Computed values

Au<sub>3</sub>In (P6<sub>3</sub>/mmc, No. 194) by DFT-r2SCAN → D<sub>calc</sub> 15.95 g cm⁻³, average nearest-neighbour interatomic distance 2.948 Å, lattice parameter along the a axis 5.950 Å, lattice constant c 4.793 Å, average nearest-neighbor distance at the 12-coordinate Au site 2.962 Å
Hg<sub>2</sub>SbPO<sub>4</sub>I<sub>2</sub> (Pm, No. 6) by HSE06+D3 → D<sub>calc</sub> 6.471 g cm⁻³, average nearest-neighbour interatomic distance 2.016 Å, lattice parameter along the a axis 7.203 Å, b 4.134 Å, lattice constant c 7.513 Å, β angle of the conventional unit cell 89.73 degrees
Ta<sub>2</sub>V<sub>4</sub>CN<sub>2</sub> (C2, No. 5) by DFT-r2SCAN → D<sub>calc</sub> 9.697 g cm⁻³, average nearest-neighbour interatomic distance 2.016 Å, lattice parameter along the a axis 5.048 Å, b 8.803 Å, lattice constant c 4.671 Å, β angle of the conventional unit cell 91.83 degrees
Pd<sub>3</sub>InCu<sub>2</sub> (P-3m1, No. 164) by DFT-r2SCAN → D<sub>calc</sub> 10.32 g cm⁻³, average nearest-neighbour interatomic distance 2.629 Å, lattice parameter along the a axis 2.903 Å, lattice constant c 12.37 Å, average nearest-neighbor distance at the 12-coordinate In site 2.838 Å
ZnAu<sub>2</sub>Al (P6<sub>3</sub>/mmc, No. 194) by DFT-r2SCAN → D<sub>calc</sub> 11.81 g cm⁻³, average nearest-neighbour interatomic distance 2.665 Å, lattice parameter along the a axis 4.323 Å, lattice constant c 8.445 Å, average nearest-neighbor distance at the 8-coordinate Zn site 2.848 Å
zirconium titanium hafnium sulfide (ZrTiHfS₆) (Cm) by r²SCAN+D3(BJ) → D<sub>calc</sub> 4.388 g cm⁻³, average nearest-neighbour interatomic distance 2.480 Å, lattice parameter along the a axis 13.17 Å, b 3.575 Å, lattice constant c 8.494 Å, β angle of the conventional unit cell 105.2 degrees
IrIn2 (P4/mmm) by DFT-r2SCAN → D<sub>calc</sub> 11.46 g cm⁻³, average nearest-neighbour interatomic distance 2.795 Å, lattice parameter along the a axis 3.117 Å, lattice constant c 6.295 Å, average nearest-neighbor distance at the 12-coordinate Ir site 2.903 Å
Rb<sub>2</sub>PdF<sub>3</sub>Cl (Amm2, No. 38) by DFT-r2SCAN → D<sub>calc</sub> 3.911 g cm⁻³, average nearest-neighbour interatomic distance 2.270 Å, lattice parameter along the a axis 3.805 Å, b 9.940 Å, lattice constant c 8.302 Å, average nearest-neighbor distance at the 6-coordinate Rb site 2.886 Å